First-principles data

* Mg2Pd in I4/mcm: r2SCAN energy of formation -0.53 eV per atom
* Ga7AsSb6 in Imm2, no. 44, S(Sb) defect (site 3 of 3), 1/12 substitution: HSE06 (remark: doubtful) substitution energy 0.32 eV
* Zr5RuFe4 intermetallic in P4/mmm, no. 123, (101) face, 9.3 Å slab: HSE06 (remark: doubtful) work function 3.59 eV
* Ti2FeIn intermetallic in P4/mmm, no. 123, (110) face, 4.1 Å slab: PBEsol+DMFT calculated band gap 0.00 eV